Calculations on PtScP (Pnma) with r2SCAN meta-GGA yield a −ε1/ε2 at 633 nm of 0.00, a reflectance R at λ = 633 nm of 50 %, a visible light transmittance of a film 10 nm thick of 20 % and a reflectivity difference ΔR between polarisations at λ = 633 nm of 1 points. With r2SCAN+rVV10, we obtain for ThBiTe (Immm) a −ε1/ε2 at 633 nm of 0.00 and a reflectance R at λ = 633 nm of 36 %. With r2SCAN+rVV10, we obtain for ScHBr (R-3m) a −ε1/ε2 at 633 nm of 0.00 and a reflectance R at λ = 633 nm of 33 %. Calculations on TaIrTe4 (P2_1/m) with r2SCAN+rVV10 yield a −ε1/ε2 at 633 nm of 0.00, a reflectance R at λ = 633 nm of 39 %, a visible light transmittance of a film 10 nm thick of 31 % and a reflectivity difference ΔR between polarisations at λ = 633 nm of 8 points. Calculations on tantalum phosphide (I4_1md) with r2SCAN meta-GGA yield a −ε1/ε2 at 633 nm of 0.00, a reflectance R at λ = 633 nm of 47 %, a visible light transmittance of a film 10 nm thick of 24 %, a reflectivity difference ΔR between polarisations at λ = 633 nm of 2 points and an a* − b* of -1. Calculations on Sr2Sb (I4/mmm) with r2SCAN meta-GGA yield a −ε1/ε2 at 633 nm of 0.00, a reflectance R at λ = 633 nm of 26 % and a visible light transmittance of a film 10 nm thick of 57 %. Calculations on AlCoFeSi (F-43m) with r2SCAN meta-GGA yield a −ε1/ε2 at 633 nm of 0.00, a reflectance R at λ = 633 nm of 49 % and a ratio of the second-largest to the largest principal plasma energy of 0.79. With r2SCAN+rVV10, we obtain for CsCuZrTe3 (Cmcm) a −ε1/ε2 at 633 nm of 0.00, a reflectance R at λ = 633 nm of 39 %, a visible light transmittance of a film 10 nm thick of 42 % and a reflectivity difference ΔR between polarisations at λ = 633 nm of 20 points. With r2SCAN+D4, we obtain for Ti2Bi2PoS4 (P-6m2) a −ε1/ε2 at 633 nm of 0.02, a reflectance R at λ = 633 nm of 52 %, an α_sol (flat surface) of 38 % and a visible light transmittance of a film 10 nm thick of 30 %. With r2SCAN meta-GGA, we obtain for niobium arsenide (I4_1md) a −ε1/ε2 at 633 nm of 0.00, a reflectance R at λ = 633 nm of 51 %, a visible light transmittance of a film 10 nm thick of 23 %, a reflectivity difference ΔR between polarisations at λ = 633 nm of 2 points, an average interband ε2 from 800 to 2500 nm of 26.9 and a mean absorption cross section per unit volume of a small sphere in water at wavelengths from 700 to 1350 nm of 3.9 μm² per μm³. Calculations on Mo2Ti (I4/mmm) with r2SCAN+D4 yield a −ε1/ε2 at 633 nm of 0.00, a reflectance R at λ = 633 nm of 61 %, an α_sol (flat surface) of 36 % and a visible light transmittance of a film 10 nm thick of 14 %. Calculations on MoNbS3 (P2_1/m) with r2SCAN meta-GGA yield a −ε1/ε2 at 633 nm of 0.00, a reflectance R at λ = 633 nm of 38 %, a visible light transmittance of a film 10 nm thick of 38 %, a reflectivity difference ΔR between polarisations at λ = 633 nm of 7 points, a ratio of the second-largest to the largest principal plasma energy of 0.41 and an average interband ε2 from 800 to 2500 nm of 13.9. Calculations on CaCu2Si2 (I4/mmm) with r2SCAN meta-GGA yield a −ε1/ε2 at 633 nm of 0.22, a reflectance R at λ = 633 nm of 44 %, a visible light transmittance of a film 10 nm thick of 47 %, a reflectivity difference ΔR between polarisations at λ = 633 nm of 16 points and a ratio of the second-largest to the largest principal plasma energy of 0.85. With r2SCAN meta-GGA, we obtain for PdSnTe (F-43m) a −ε1/ε2 at 633 nm of 0.09, a reflectance R at λ = 633 nm of 59 %, a visible light transmittance of a film 10 nm thick of 17 %, a reflectivity difference ΔR between polarisations at λ = 633 nm of 0 points, an average interband ε2 from 800 to 2500 nm of 50.6 and a mean absorption cross section per unit volume of a small sphere in water at wavelengths from 700 to 1350 nm of 4.4 μm² per μm³. With r2SCAN+D4, we obtain for NiAs-type zirconium monotelluride a −ε1/ε2 at 633 nm of 0.00, a reflectance R at λ = 633 nm of 51 % and an α_sol (flat surface) of 45 %. With r2SCAN+rVV10, we obtain for NbTaN2Cl2 (P2_1/m) a −ε1/ε2 at 633 nm of 0.00 and a reflectance R at λ = 633 nm of 29 %. With r2SCAN+rVV10, we obtain for Rb2Cd3SnAs4 (Cm) a −ε1/ε2 at 633 nm of 0.00, a reflectance R at λ = 633 nm of 30 %, a visible light transmittance of a film 10 nm thick of 55 % and a reflectivity difference ΔR between polarisations at λ = 633 nm of 4 points. Calculations on RhZrP (Pnma) with r2SCAN meta-GGA yield a −ε1/ε2 at 633 nm of 0.00 and a reflectance R at λ = 633 nm of 56 %. Calculations on tetragonal indium monotelluride with r2SCAN+rVV10 yield a −ε1/ε2 at 633 nm of 0.00, a reflectance R at λ = 633 nm of 42 %, a visible light transmittance of a film 10 nm thick of 26 % and a reflectivity difference ΔR between polarisations at λ = 633 nm of 4 points. Calculations on Sb4Te3 (R-3m) with r2SCAN+rVV10 yield a −ε1/ε2 at 633 nm of 0.23 and a reflectance R at λ = 633 nm of 72 %. With r2SCAN+rVV10, we obtain for orthorhombic tungsten ditelluride a −ε1/ε2 at 633 nm of 0.00, a reflectance R at λ = 633 nm of 36 %, a visible light transmittance of a film 10 nm thick of 40 %, a reflectivity difference ΔR between polarisations at λ = 633 nm of 4 points, an average interband ε2 from 800 to 2500 nm of 10.7 and a mean absorption cross section per unit volume of a small sphere in water at wavelengths from 700 to 1350 nm of 3.3 μm² per μm³. Calculations on Bi2CdBa (I4/mmm) with r2SCAN+rVV10 yield a −ε1/ε2 at 633 nm of 0.00. Calculations on cadmium polonide (F-43m) with r2SCAN+rVV10 yield a −ε1/ε2 at 633 nm of 0.00, a reflectance R at λ = 633 nm of 34 %, a visible light transmittance of a film 10 nm thick of 39 % and a reflectivity difference ΔR between polarisations at λ = 633 nm of 0 points. With r2SCAN meta-GGA, we obtain for CdBaGe (P6_3/mmc) a −ε1/ε2 at 633 nm of 0.08, a reflectance R at λ = 633 nm of 50 % and a visible light transmittance of a film 10 nm thick of 37 %.